When CoIrCu4In6 (space group C2/m) is calculated with HSE06 (remark: doubtful: the cell and its end members may not have kept one structure), the energy of mixing from CoCu2In3 and IrCu2In3 in the P-3m1 structure is -1.025 meV/atom.